Task: estimate the r2SCAN shifted to the HSE06 gap result for La₂CaF₈ (C2/m, #12).
Answer: RI (long-wavelength limit) 1.56, electronic dielectric constant 2.43, n(589 nm) 1.57, optical anisotropy Δn in the long-wavelength limit 0.022, birefringence Δn at 589 nm 0.022 and Abbe number 110

Q: What does r2SCAN+rVV10 give for PaAc₂KSe₆ (R3, #146)?
A: The density of states effective mass for electrons is 28 mₑ, the conduction-band effective DOS at 300 K is 3.7e+21 cm⁻³, the ΔE to next CB is 0.19 eV, the mh is 4.8 mₑ, the mh* (DOS) is 7.6 mₑ and the effective density of states at the valence band edge at 300 K is 5.3e+20 cm⁻³.

Task: estimate the r²SCAN result for Ga₆RhY₂ (P-3m1, #164).
Answer: free-carrier plasma frequency 4.12 eV, root-mean-square Fermi velocity 4.36 ×10⁵ m/s, interconnect figure of merit ρλ 13.7 ×10⁻¹⁶ Ω m², lowest plasma frequency ωp 3.98 eV, largest principal plasma frequency 4.39 eV and ρλ product along the best axis 12.2 ×10⁻¹⁶ Ω m²

Task: estimate the HSE06 result for hexagonal HoH₃ (remark: 4f levels left out).
Answer: theoretical VBM–CBM gap 0.18 eV

Task: estimate the r²SCAN result for AlFe₂La₂ (P4/mbm, #127).
Answer: free-carrier plasma frequency 3.52 eV, root-mean-square Fermi velocity 3.82 ×10⁵ m/s, interconnect figure of merit ρλ 15.9 ×10⁻¹⁶ Ω m², lowest plasma frequency ωp 3.21 eV, largest principal plasma frequency 4.06 eV and ρλ product along the best axis 11.8 ×10⁻¹⁶ Ω m²

Q: What does HSE06 give for Sc₃YCa₃Te₈ (R-3m, #166)?
A: The theoretical VBM–CBM gap is 0.00 eV.

Task: estimate the r²SCAN result for Ga₃Zn₂Mg₈ (Cmmm, #65).
Answer: real part ε1 of the complex permittivity for 633 nm light -18 and imaginary relative permittivity (2nk) at 633 nm 24

Task: estimate the r2SCAN+U result for AlNiMg₁₄O₁₆ (Pmmm, #47).
Answer: electric field gradient Vzz at Ni -17.4 ×10²¹ V/m², Ni quadrupolar asymmetry parameter ηQ 0.01, abs(CQ) for Ni 68.0 MHz, Ni NQR frequency ν_NQR (highest line) 34.0 MHz, electric field gradient Vzz at Al -4.95 ×10²¹ V/m² and Al quadrupolar asymmetry parameter ηQ 0.45